Relaxed structures from a DFT study of these cases:
- an O vacancy with added H near the interface of amorphous HfO2 on amorphous SiO2
- an O vacancy near the interface of amorphous HfO2 on amorphous SiO2

They can include metastable forms and reference structures, such as a clean host or a free molecule. Learned potentials proposed many of the starting structures, and made any amorphous part.

A periodic cell (HHf40O149Si35, charge -1), relaxed in r2SCAN:
225
Lattice="11 0 0 0 11 0 0 0 24.3671" pbc="T T T"
O 7.035 3.652 0.069
Si 8.033 2.355 0.171
Hf 8.034 7.356 0.172
Hf 3.259 10.726 0.281
O 0.788 8.611 0.501
O 1.174 3.277 0.577
O 7.086 1.206 0.892
Hf 4.329 7.58 0.961
O 9.342 2.803 1.059
Hf 10.593 4.665 1.152
O 1.526 0.244 1.324
O 8.713 5.735 1.337
O 6.247 8.029 1.283
Hf 10.784 10.216 1.267
O 9.05 8.679 1.473
Hf 7.342 10.098 1.546
O 3.949 0.852 1.882
O 3.421 9.268 1.896
O 9.14 0.173 2.012
Hf 2.233 2.137 2.089
O 0.596 5.95 2.326
O 4.194 3.304 2.405
O 3.404 6.703 2.508
Hf 5.681 1.924 2.654
O 7.418 2.94 2.911
O 5.859 10.815 2.904
O 0.299 1.744 3.039
Hf 7.816 4.93 3.047
O 0.234 9.126 3.008
Hf 9.322 1.935 3.131
O 9.815 4.179 3.215
Hf 1.65 7.643 3.303
O 1.834 3.724 3.375
O 7.656 9.285 3.4
O 5.868 5.428 3.45
Hf 3.699 10.482 3.532
Hf 3.837 4.939 3.586
Hf 9.401 8.325 3.608
O 2.589 1.086 3.959
O 8.235 6.68 4.032
O 8.276 0.651 4.422
Hf 0.362 5.074 4.366
O 2.761 8.827 4.5
O 5.447 1.736 4.617
O 10.947 7.135 4.555
O 2.215 6.052 4.659
Hf 6.688 10.253 4.88
Hf 1.159 2.079 5.037
O 10.017 2.425 5.207
O 4.696 10.279 5.214
O 3.933 3.956 5.334
O 7.57 4.449 5.256
O 6.147 8.314 5.338
Hf 6.588 6.366 5.404
O 9.34 9.034 5.512
O 0.333 0.256 5.663
O 4.579 6.358 5.714
O 1.293 3.959 5.815
O 10.107 5.316 6.03
Hf 9.277 0.383 6.165
Hf 4.161 8.443 6.162
Hf 4.52 2.265 6.331
Hf 8.931 3.686 6.467
O 2.503 1.722 6.626
Hf 2.811 5.256 6.641
Hf 9.886 7.27 6.604
O 7.376 10.655 6.758
O 7.863 6.747 6.958
O 8.425 1.871 7.196
O 0.67 8.165 7.2
O 2.953 9.895 7.167
Hf 1.01 10.149 7.16
O 4.969 0.651 7.503
O 6.016 2.932 7.601
O 3.197 7.099 7.595
O 9.983 10.398 7.821
O 5.121 8.818 7.899
O 0.08 2.966 8.046
O 3.484 3.768 7.96
O 1.258 5.538 7.993
Hf 6.843 0.997 8.277
O 8.857 4.358 8.366
Hf 1.886 2.284 8.538
O 5.604 5.786 8.628
O 9.876 6.78 8.636
H 6.834 8.44 8.585
O 1.191 0.358 8.759
Hf 4.009 10.494 8.914
Hf 7.828 5.998 9.017
Hf 1.586 7.387 9.005
Hf 10.789 4.627 9.167
Hf 5.203 3.902 9.269
Hf 4.669 7.453 9.323
O 6.931 7.933 9.42
O 3.492 1.452 9.536
O 3.046 8.792 9.561
O 6.063 10.513 9.587
O 8.457 1.031 9.699
O 0.34 8.848 9.842
Hf 10.253 10.623 9.812
O 6.015 2.157 10.145
O 3.179 6.296 10.132
O 7.024 4.474 10.186
O 1.424 3.523 10.302
O 0.679 6.057 10.473
Hf 8.029 2.783 10.698
O 8.964 9.253 10.678
O 9.868 3.587 10.841
Hf 10.064 7.42 10.857
O 4.016 3.833 10.996
Hf 7.023 9.481 11.041
O 10.906 0.866 11.153
O 5.086 8.375 11.212
O 3.953 10.706 11.313
Hf 4.223 1.789 11.455
Hf 2.432 5.113 11.523
Hf 0.302 2.601 11.883
Si 4.168 9.356 12.17
O 7.285 10.997 12.207
O 2.4 1.98 12.375
O 0.274 7.537 12.486
O 7.888 2.479 12.601
O 7.222 8.239 12.893
O 2.885 8.721 12.914
O 5.42 1.679 13.012
O 0.942 4.366 13.032
O 3.372 5.913 13.096
Si 8.477 7.082 13.054
Si 6.973 1.258 13.16
O 5.197 9.707 13.408
O 0.33 1.894 13.783
Si 1.864 1.458 13.855
O 7.718 5.861 13.912
O 2.067 10.893 13.975
Si 10.983 7.55 14.059
Si 6.176 8.624 14.114
O 9.394 7.791 14.274
Si 2.264 9.347 14.29
O 9.635 4.196 14.414
Si 4.283 6.039 14.407
O 5.359 7.275 14.401
Si 0.222 4.599 14.513
O 4.998 4.591 14.615
O 7.399 0.9 14.671
O 0.876 8.709 14.749
O 0.409 6.172 14.8
O 2.803 2.185 14.928
Si 8.322 4.903 15.067
O 7.046 9.336 15.284
O 3.307 9.217 15.524
O 7.203 3.873 15.68
O 3.519 6.314 15.832
Si 7.684 10.777 15.769
O 0.735 3.872 15.873
Si 5.599 3.884 15.947
O 5.004 2.398 16.248
O 9.253 10.838 16.215
Si 3.454 1.959 16.383
O 8.831 5.767 16.351
O 0.363 1.377 16.822
O 3.199 0.455 16.88
Si 3.389 9.871 16.993
O 6.912 0.171 17.126
Si 0.955 2.887 17.128
O 5.052 4.726 17.243
Si 4.293 6.168 17.252
Si 10.061 0.588 17.411
O 2.556 2.851 17.4
O 5.532 7.19 17.475
O 4.833 9.681 17.624
Si 8.941 5.737 17.948
O 2.399 9.086 18.002
O 9.201 1.718 18.22
Si 6.178 10.269 18.218
O 3.23 6.526 18.421
O 10.293 6.465 18.449
O 0.241 3.358 18.512
O 8.79 4.238 18.508
O 10.435 10.505 18.562
O 7.763 6.506 18.677
Si 6.502 7.443 18.742
O 7.031 8.97 18.666
Si 9.723 3.043 19.003
Si 2.63 7.894 19.085
O 5.934 0.184 19.513
O 1.232 7.552 19.742
Si 10.686 7.176 19.844
Si 9.914 10.157 20.061
O 5.808 7.078 20.155
O 9.876 8.547 20.178
O 3.606 8.422 20.287
O 8.443 10.754 20.369
O 9.629 2.903 20.627
Si 7.024 0.467 20.661
O 7.19 2.06 20.774
O 10.444 6.139 21.076
O 10.931 10.848 21.129
Si 4.664 7.564 21.178
Si 8.329 2.854 21.6
O 3.86 6.299 21.789
O 7.759 4.314 21.987
O 6.395 10.932 22.034
O 5.405 8.486 22.305
O 1.013 7.508 22.537
Si 0.418 0.283 22.603
O 0.96 1.832 22.609
Si 10.645 6.573 22.632
O 5.176 4.229 22.688
O 2.575 4.083 22.803
Si 3.843 5.128 22.929
O 8.566 2.061 23.014
O 1.729 10.25 22.956
O 9.402 7.438 23.146
Si 6.124 9.738 23.052
Si 6.671 4.621 23.163
Si 1.927 2.78 23.535
Si 1.609 8.626 23.502
O 6.756 6.151 23.594
O 10.815 5.347 23.68
O 10.398 10.934 23.776
O 3.186 8.56 23.866
O 7.488 9.352 23.851
O 3.039 1.771 24.15
O 5.197 10.302 24.259
O 3.917 5.879 24.351

A periodic cell (HHf40O149Si35, charge -1), relaxed in r2SCAN:
225
Lattice="11 0 0 0 11 0 0 0 24.3671" pbc="T T T"
O 7.049 3.64 0.088
Si 8.045 2.34 0.186
Hf 8.048 7.342 0.176
Hf 3.278 10.709 0.286
O 0.807 8.599 0.507
O 1.198 3.265 0.579
O 7.093 1.19 0.894
Hf 4.343 7.562 0.964
O 9.355 2.786 1.073
Hf 10.61 4.644 1.156
O 1.545 0.226 1.327
O 8.73 5.718 1.339
O 6.261 8.014 1.286
Hf 10.8 10.202 1.276
O 9.066 8.658 1.472
Hf 7.349 10.078 1.544
O 3.962 0.832 1.889
O 3.438 9.248 1.901
O 9.146 0.152 2.006
Hf 2.246 2.117 2.094
O 0.598 5.932 2.334
O 4.197 3.287 2.42
O 3.411 6.682 2.508
Hf 5.685 1.902 2.657
O 7.426 2.912 2.916
O 5.872 10.788 2.908
O 0.303 1.707 3.035
Hf 7.831 4.9 3.04
O 0.239 9.1 3.013
Hf 9.329 1.907 3.134
O 9.823 4.155 3.219
Hf 1.661 7.621 3.311
O 1.822 3.689 3.388
O 5.883 5.398 3.444
O 7.665 9.248 3.392
Hf 3.71 10.457 3.541
Hf 3.851 4.93 3.605
Hf 9.405 8.285 3.597
O 2.6 1.062 3.965
O 8.24 6.643 4.038
O 8.287 0.615 4.412
Hf 0.36 5.051 4.375
O 2.763 8.806 4.509
O 5.444 1.704 4.614
O 10.949 7.112 4.566
O 2.208 6.022 4.654
Hf 6.7 10.204 4.878
Hf 1.162 2.059 5.028
O 10.02 2.404 5.211
O 4.711 10.241 5.221
O 3.926 3.914 5.338
O 7.579 4.413 5.255
O 6.166 8.269 5.349
Hf 6.577 6.317 5.392
O 9.324 8.983 5.51
O 0.329 0.228 5.643
O 4.559 6.322 5.64
O 1.289 3.935 5.824
O 10.117 5.302 6.054
Hf 9.276 0.371 6.158
Hf 4.18 8.403 6.183
Hf 4.508 2.214 6.321
Hf 8.937 3.669 6.482
O 2.486 1.68 6.627
Hf 2.809 5.226 6.635
Hf 9.897 7.267 6.605
O 7.383 10.639 6.74
O 7.864 6.668 6.956
Hf 1.015 10.131 7.141
O 8.423 1.851 7.192
O 0.66 8.144 7.213
O 2.956 9.852 7.193
O 4.965 0.605 7.503
O 3.18 7.071 7.535
O 6.006 2.892 7.573
O 9.985 10.358 7.798
O 5.14 8.749 7.922
O 0.077 2.974 8.046
O 3.465 3.729 7.956
O 1.259 5.522 8.007
Hf 6.838 0.952 8.264
O 8.837 4.309 8.396
O 5.633 5.74 8.447
Hf 1.885 2.258 8.54
O 1.154 0.341 8.741
O 9.818 6.767 8.658
Hf 4.031 10.438 8.927
Hf 7.751 6.037 8.965
Hf 1.661 7.371 8.995
Hf 10.777 4.622 9.147
Hf 5.202 3.884 9.224
Hf 4.805 7.423 9.371
O 3.478 1.405 9.523
O 3.108 8.726 9.58
O 6.068 10.461 9.577
O 8.474 1.014 9.672
O 6.889 7.605 9.843
O 0.37 8.822 9.841
Hf 10.249 10.623 9.786
O 6.02 2.134 10.094
O 3.258 6.224 10.079
O 6.976 4.481 10.161
O 1.42 3.515 10.286
O 0.705 6.077 10.485
Hf 8.036 2.789 10.622
H 8.903 5.96 10.601
O 8.987 9.22 10.634
O 9.87 3.613 10.831
Hf 10.135 7.46 10.905
O 4.03 3.797 10.968
Hf 7.017 9.38 10.99
O 10.91 0.87 11.124
O 5.047 8.398 11.289
O 3.915 10.707 11.335
Hf 4.229 1.768 11.438
Hf 2.473 5.08 11.487
Hf 0.293 2.6 11.871
Si 4.152 9.385 12.228
O 7.26 10.917 12.18
O 2.405 1.983 12.37
O 7.923 2.411 12.511
O 0.274 7.692 12.513
O 7.22 8.26 12.937
O 5.45 1.675 12.97
O 0.955 4.369 13.001
O 2.875 8.738 12.98
Si 6.995 1.206 13.098
O 3.384 5.909 13.059
Si 8.486 7.144 13.141
O 5.164 9.75 13.477
O 0.33 1.903 13.771
Si 1.868 1.478 13.855
O 7.734 5.911 13.975
O 2.066 10.917 14.024
Si 10.992 7.611 14.095
Si 6.154 8.655 14.139
O 9.63 4.194 14.34
O 9.409 7.864 14.336
Si 4.277 6.053 14.382
O 5.341 7.295 14.397
Si 2.276 9.376 14.355
Si 0.216 4.608 14.467
O 7.423 0.894 14.623
O 5.006 4.613 14.599
O 0.401 6.186 14.736
O 0.897 8.725 14.832
O 2.798 2.225 14.923
Si 8.346 4.886 15.067
O 7.03 9.349 15.318
O 3.318 9.253 15.589
O 7.204 3.881 15.677
O 0.706 3.899 15.844
O 3.487 6.322 15.797
Si 7.662 10.805 15.764
Si 5.599 3.921 15.942
O 9.22 10.863 16.247
O 4.983 2.449 16.266
Si 3.432 2.009 16.389
O 8.939 5.675 16.357
O 0.332 1.416 16.827
O 3.168 0.51 16.898
Si 3.365 9.929 17.049
O 6.852 0.238 17.09
Si 0.921 2.931 17.113
O 5.068 4.797 17.224
Si 4.271 6.221 17.216
Si 10.04 0.621 17.429
O 2.522 2.907 17.39
O 5.479 7.283 17.425
O 4.787 9.758 17.726
Si 8.941 5.735 17.955
O 2.364 9.138 18.045
O 9.181 1.751 18.241
Si 6.173 10.339 18.221
O 3.21 6.567 18.39
O 0.201 3.418 18.487
O 10.278 6.474 18.473
O 7.726 6.558 18.539
O 8.743 4.275 18.605
O 7.037 9.029 18.618
O 10.431 10.538 18.576
Si 6.483 7.509 18.673
Si 9.707 3.073 19.027
Si 2.617 7.919 19.094
O 5.971 0.242 19.527
O 1.228 7.552 19.757
Si 10.683 7.182 19.861
O 5.819 7.124 20.097
Si 9.926 10.168 20.074
O 9.877 8.558 20.185
O 3.597 8.421 20.303
O 8.462 10.768 20.401
Si 7.049 0.491 20.689
O 9.663 2.904 20.651
O 7.217 2.082 20.81
O 10.445 6.14 21.087
O 10.959 10.841 21.137
Si 4.685 7.565 21.156
Si 8.367 2.861 21.629
O 3.913 6.278 21.766
O 7.803 4.322 22.023
O 6.405 10.939 22.049
O 5.43 8.48 22.287
O 1.034 7.489 22.547
Si 0.441 0.273 22.613
O 0.985 1.821 22.616
Si 10.662 6.56 22.644
O 5.204 4.209 22.693
O 2.603 4.069 22.798
Si 3.872 5.116 22.917
O 8.595 2.054 23.034
O 1.751 10.236 22.963
Si 6.141 9.727 23.051
Si 6.691 4.61 23.181
O 9.421 7.427 23.158
Si 1.955 2.769 23.538
Si 1.628 8.611 23.509
O 6.76 6.141 23.611
O 10.831 5.329 23.685
O 7.504 9.336 23.849
O 10.421 10.921 23.784
O 3.206 8.545 23.869
O 3.063 1.756 24.155
O 3.931 5.871 24.338
O 5.216 10.279 24.265

A periodic cell (Hf40O149Si35, charge -1, net moment 1 μB), relaxed in HSE06:
224
Lattice="11 0 0 0 11 0 0 0 24.3671" pbc="T T T"
O 7.03 3.632 0.074
Si 8.033 2.344 0.173
Hf 8.019 7.349 0.167
Hf 3.259 10.716 0.286
O 0.79 8.605 0.492
O 1.163 3.278 0.575
O 7.094 1.192 0.892
Hf 4.32 7.564 0.956
O 9.336 2.8 1.062
Hf 10.583 4.665 1.145
O 1.526 0.227 1.341
O 8.707 5.731 1.342
O 6.235 8.026 1.267
Hf 10.79 10.197 1.263
O 9.04 8.668 1.467
Hf 7.356 10.091 1.549
O 3.95 0.841 1.89
O 3.449 9.266 1.886
O 9.151 0.163 2.005
Hf 2.234 2.129 2.091
O 0.578 5.937 2.337
O 4.192 3.294 2.415
O 3.387 6.689 2.501
Hf 5.673 1.91 2.656
O 7.416 2.918 2.913
O 5.87 10.803 2.904
O 0.298 1.743 3.05
Hf 7.812 4.907 3.045
O 0.22 9.088 2.999
Hf 9.321 1.922 3.129
O 9.807 4.163 3.209
Hf 1.644 7.619 3.319
O 1.836 3.715 3.376
O 5.868 5.412 3.448
O 7.662 9.267 3.398
Hf 3.697 10.469 3.533
Hf 3.829 4.932 3.595
Hf 9.392 8.289 3.602
O 2.586 1.075 3.959
O 8.22 6.655 4.029
O 8.29 0.626 4.411
Hf 0.352 5.051 4.364
O 2.756 8.818 4.491
O 5.424 1.715 4.61
O 10.936 7.111 4.566
O 2.197 6.03 4.654
Hf 6.691 10.224 4.878
Hf 1.154 2.063 5.035
O 10.006 2.42 5.216
O 7.568 4.435 5.244
O 4.701 10.246 5.205
O 3.926 3.94 5.34
Hf 6.566 6.34 5.386
O 6.161 8.291 5.362
O 9.326 8.963 5.519
O 4.551 6.351 5.643
O 0.322 0.247 5.664
O 1.285 3.942 5.811
O 10.115 5.306 6.048
Hf 9.266 0.409 6.165
Hf 4.17 8.424 6.181
Hf 4.504 2.24 6.323
Hf 8.92 3.697 6.479
O 2.489 1.704 6.631
Hf 2.804 5.242 6.63
Hf 9.89 7.264 6.607
O 7.383 10.674 6.731
O 7.867 6.662 6.955
O 8.41 1.882 7.192
O 0.639 8.148 7.225
O 2.937 9.865 7.187
Hf 0.993 10.138 7.161
O 4.962 0.628 7.497
O 3.182 7.083 7.539
O 5.997 2.912 7.58
O 9.976 10.397 7.804
O 5.123 8.78 7.918
O 3.468 3.747 7.958
O 1.254 5.546 7.992
O 0.094 2.98 8.063
Hf 6.828 0.981 8.269
O 8.846 4.328 8.397
Hf 1.896 2.273 8.548
O 5.626 5.755 8.465
O 1.156 0.36 8.746
O 9.793 6.765 8.707
Hf 4.029 10.453 8.915
Hf 7.745 6.051 8.971
Hf 1.673 7.385 8.992
Hf 5.203 3.906 9.235
Hf 10.793 4.633 9.15
Hf 4.8 7.445 9.365
O 3.486 1.418 9.535
O 3.109 8.747 9.576
O 6.062 10.49 9.573
O 8.471 1.048 9.667
O 6.872 7.639 9.813
O 0.376 8.855 9.817
Hf 10.247 10.664 9.79
O 6.031 2.167 10.095
O 3.263 6.246 10.088
O 6.991 4.513 10.173
O 1.422 3.541 10.301
O 0.722 6.098 10.462
Hf 8.046 2.817 10.624
O 8.993 9.252 10.625
O 9.87 3.667 10.846
Hf 10.146 7.492 10.856
O 4.029 3.814 10.971
Hf 7.016 9.388 10.973
O 10.897 0.919 11.123
O 5.042 8.423 11.277
Hf 4.231 1.781 11.45
O 3.922 10.727 11.355
Hf 2.48 5.108 11.497
Hf 0.292 2.639 11.885
Si 4.153 9.396 12.233
O 7.262 10.904 12.186
O 2.407 2.008 12.385
O 7.948 2.397 12.502
O 0.268 7.625 12.489
O 7.211 8.22 12.885
O 5.476 1.682 12.959
O 0.956 4.393 13.021
Si 8.46 7.074 13.046
O 2.863 8.758 12.967
Si 7.013 1.202 13.09
O 3.407 5.917 13.07
O 5.169 9.723 13.484
O 0.331 1.94 13.779
Si 1.859 1.491 13.859
O 7.726 5.846 13.899
O 2.019 10.925 13.993
Si 10.97 7.584 14.063
Si 6.185 8.634 14.112
O 9.379 7.788 14.251
Si 2.226 9.388 14.327
O 9.645 4.21 14.403
Si 4.3 6.051 14.392
O 5.378 7.28 14.409
Si 0.229 4.62 14.497
O 7.445 0.891 14.613
O 5.005 4.602 14.61
O 0.409 6.197 14.764
O 0.835 8.743 14.773
O 2.801 2.192 14.944
Si 8.33 4.903 15.064
O 7.087 9.336 15.263
O 3.243 9.264 15.575
O 7.204 3.886 15.68
Si 7.702 10.787 15.734
O 3.522 6.327 15.808
O 0.739 3.913 15.866
Si 5.601 3.905 15.946
O 9.258 10.862 16.219
O 4.991 2.43 16.263
O 8.846 5.762 16.344
Si 3.443 1.992 16.405
O 0.352 1.424 16.815
O 3.188 0.501 16.934
Si 3.364 9.916 17.036
O 6.894 0.186 17.068
Si 0.944 2.93 17.124
O 5.059 4.762 17.231
Si 4.292 6.197 17.229
Si 10.063 0.623 17.407
O 2.541 2.896 17.404
O 5.521 7.223 17.456
O 4.819 9.71 17.63
Si 8.935 5.752 17.941
O 2.392 9.131 18.059
O 9.197 1.746 18.214
Si 6.18 10.298 18.181
O 10.283 6.476 18.449
O 3.228 6.559 18.392
O 0.222 3.396 18.502
O 8.772 4.263 18.52
O 7.753 6.537 18.638
O 7.027 8.998 18.634
O 10.457 10.549 18.556
Si 6.496 7.475 18.714
Si 9.711 3.068 19.001
Si 2.629 7.903 19.095
O 5.964 0.224 19.47
O 1.237 7.525 19.738
Si 10.687 7.183 19.84
Si 9.937 10.178 20.046
O 5.814 7.107 20.13
O 9.902 8.57 20.154
O 3.597 8.406 20.309
O 8.466 10.768 20.346
Si 7.042 0.463 20.636
O 9.62 2.916 20.623
O 7.194 2.051 20.792
O 10.429 6.159 21.075
O 10.946 10.854 21.129
Si 4.673 7.549 21.172
Si 8.331 2.85 21.606
O 3.889 6.266 21.769
O 7.753 4.303 21.997
O 6.406 10.88 21.98
O 5.409 8.453 22.314
O 1 7.516 22.533
Si 0.431 0.279 22.603
O 0.976 1.824 22.611
Si 10.633 6.584 22.631
O 5.176 4.202 22.699
O 2.58 4.069 22.804
Si 3.849 5.111 22.921
O 8.573 2.061 23.019
Si 6.119 9.726 23.033
O 1.738 10.244 22.956
O 9.387 7.44 23.143
Si 6.666 4.6 23.171
Si 1.925 2.777 23.545
Si 1.609 8.623 23.496
O 6.753 6.125 23.608
O 10.806 5.362 23.68
O 10.416 10.927 23.774
O 3.179 8.55 23.87
O 7.47 9.35 23.855
O 3.023 1.774 24.186
O 5.174 10.328 24.198
O 3.912 5.872 24.335

A periodic cell (Hf40O149Si35, charge -2), relaxed in HSE06:
224
Lattice="11 0 0 0 11 0 0 0 24.3671" pbc="T T T"
O 7.033 3.648 0.059
Si 8.027 2.354 0.171
Hf 8.033 7.353 0.183
Hf 3.278 10.744 0.271
O 0.778 8.643 0.49
O 1.186 3.271 0.569
O 7.082 1.208 0.879
Hf 4.321 7.586 0.954
O 9.335 2.802 1.053
Hf 10.592 4.659 1.151
O 1.551 0.246 1.301
O 6.24 8.025 1.256
Hf 10.796 10.244 1.282
O 8.722 5.738 1.353
O 9.042 8.682 1.466
Hf 7.34 10.107 1.542
O 3.952 0.874 1.88
O 3.467 9.291 1.871
O 9.121 0.167 1.992
Hf 2.219 2.129 2.107
O 0.607 5.921 2.318
O 4.163 3.332 2.464
O 3.4 6.71 2.499
Hf 5.654 1.943 2.684
O 7.409 2.935 2.906
O 5.864 10.831 2.906
O 0.271 1.658 3.009
O 0.227 9.117 2.992
Hf 9.313 1.92 3.131
Hf 7.837 4.917 3.077
O 9.818 4.158 3.201
Hf 1.635 7.627 3.314
O 1.731 3.643 3.415
O 7.64 9.271 3.381
O 5.895 5.427 3.452
Hf 3.705 10.476 3.528
Hf 9.391 8.321 3.601
Hf 3.896 5 3.652
O 2.575 1.064 3.95
O 8.229 6.681 4.042
O 8.283 0.632 4.406
Hf 0.36 5.053 4.367
O 10.94 7.127 4.52
O 2.764 8.823 4.467
O 5.409 1.738 4.625
O 2.2 6.032 4.646
Hf 6.69 10.227 4.88
Hf 1.153 2.075 5.028
O 10.023 2.421 5.194
O 4.702 10.251 5.2
O 3.895 3.93 5.345
O 7.607 4.447 5.253
Hf 6.606 6.357 5.429
O 6.158 8.296 5.356
O 9.325 9.02 5.494
O 4.564 6.335 5.598
O 0.32 0.245 5.652
O 1.271 3.953 5.833
O 10.12 5.333 6.024
Hf 9.269 0.387 6.161
Hf 4.166 8.422 6.175
Hf 4.487 2.25 6.355
Hf 8.969 3.692 6.497
O 2.466 1.708 6.628
Hf 9.89 7.283 6.605
Hf 2.78 5.233 6.655
O 7.377 10.673 6.731
O 7.881 6.713 6.964
O 8.413 1.878 7.176
O 0.676 8.166 7.174
O 2.946 9.877 7.175
Hf 1.001 10.152 7.156
O 4.964 0.63 7.496
O 3.178 7.084 7.513
O 5.995 2.915 7.591
O 9.974 10.386 7.798
O 5.126 8.774 7.897
O 3.464 3.733 7.955
O 1.255 5.536 8.014
O 0.053 3.001 8.078
Hf 6.835 0.987 8.273
O 8.844 4.353 8.375
Hf 1.851 2.298 8.545
O 5.613 5.756 8.467
O 9.859 6.849 8.621
O 1.134 0.381 8.738
Hf 4.029 10.454 8.911
Hf 7.84 6.067 9.032
Hf 1.658 7.395 8.979
Hf 5.213 3.928 9.238
Hf 10.748 4.681 9.233
Hf 4.815 7.439 9.354
O 3.452 1.404 9.528
O 3.117 8.745 9.561
O 6.061 10.483 9.565
O 8.456 1.053 9.674
O 6.868 7.647 9.812
O 0.392 8.868 9.802
Hf 10.266 10.631 9.794
O 6.01 2.154 10.103
O 3.279 6.246 10.085
O 6.989 4.496 10.173
O 1.428 3.536 10.322
O 0.757 6.109 10.467
O 8.988 9.24 10.615
Hf 8.03 2.812 10.652
Hf 10.113 7.445 10.848
O 9.887 3.544 10.854
O 4.026 3.813 10.971
Hf 7.019 9.383 10.964
O 10.924 0.846 11.162
O 5.044 8.415 11.286
Hf 4.233 1.779 11.424
O 3.927 10.72 11.352
Hf 2.472 5.116 11.48
Hf 0.32 2.583 11.887
Si 4.156 9.392 12.231
O 7.241 10.902 12.191
O 2.42 1.978 12.397
O 7.903 2.402 12.532
O 0.268 7.576 12.495
O 7.212 8.227 12.894
O 5.439 1.664 12.973
O 0.944 4.367 13.028
Si 8.475 7.088 13.041
O 2.862 8.755 12.965
Si 6.978 1.194 13.098
O 3.396 5.91 13.077
O 5.157 9.716 13.498
O 0.346 1.912 13.8
Si 1.877 1.476 13.873
O 7.735 5.855 13.903
O 2.046 10.915 14.043
Si 10.972 7.561 14.061
Si 6.179 8.626 14.112
O 9.384 7.786 14.27
Si 2.234 9.367 14.333
O 9.639 4.195 14.433
Si 4.294 6.044 14.389
O 5.375 7.269 14.411
Si 0.226 4.603 14.498
O 7.417 0.88 14.623
O 5 4.596 14.62
O 0.404 6.177 14.783
O 0.844 8.72 14.774
O 2.811 2.199 14.953
Si 8.329 4.913 15.069
O 7.07 9.323 15.28
O 3.249 9.23 15.588
O 7.202 3.899 15.695
Si 7.681 10.777 15.738
O 3.521 6.323 15.812
O 0.742 3.896 15.872
Si 5.6 3.907 15.954
O 9.237 10.857 16.228
O 4.999 2.431 16.281
Si 3.452 1.986 16.409
O 8.835 5.776 16.355
O 0.348 1.406 16.824
O 3.209 0.488 16.925
Si 3.364 9.903 17.037
O 6.872 0.18 17.074
Si 0.945 2.912 17.125
O 5.05 4.759 17.243
Si 4.296 6.2 17.227
Si 10.051 0.615 17.409
O 2.541 2.872 17.418
O 5.54 7.212 17.448
O 4.807 9.686 17.662
Si 8.936 5.754 17.948
O 2.374 9.142 18.064
O 9.19 1.742 18.216
Si 6.172 10.287 18.189
O 3.24 6.578 18.394
O 0.224 3.382 18.505
O 8.779 4.261 18.52
O 10.284 6.478 18.46
O 7.035 8.994 18.632
O 10.442 10.542 18.561
O 7.758 6.531 18.665
Si 6.501 7.471 18.715
Si 9.712 3.063 19
Si 2.627 7.915 19.098
O 5.958 0.211 19.481
O 1.241 7.522 19.743
Si 10.691 7.183 19.851
O 5.804 7.117 20.125
Si 9.931 10.178 20.056
O 9.908 8.57 20.167
O 3.593 8.425 20.311
O 8.456 10.759 20.355
Si 7.036 0.463 20.643
O 9.618 2.913 20.621
O 7.193 2.052 20.782
O 10.439 6.159 21.085
O 10.936 10.868 21.131
Si 4.668 7.564 21.171
Si 8.326 2.853 21.602
O 3.882 6.28 21.759
O 7.75 4.309 21.977
O 6.399 10.894 21.992
O 5.41 8.466 22.307
O 1.005 7.524 22.544
Si 0.431 0.296 22.604
O 0.977 1.841 22.6
Si 10.642 6.586 22.643
O 5.18 4.226 22.687
O 2.583 4.085 22.795
Si 3.85 5.128 22.916
O 1.736 10.258 22.939
O 8.565 2.067 23.013
Si 6.132 9.725 23.038
O 9.395 7.44 23.149
Si 6.673 4.617 23.16
Si 1.943 2.782 23.533
Si 1.603 8.647 23.501
O 6.77 6.141 23.592
O 10.816 5.358 23.681
O 7.488 9.348 23.843
O 10.419 10.954 23.779
O 3.176 8.572 23.864
O 3.06 1.774 24.124
O 5.203 10.316 24.22
O 3.915 5.894 24.324
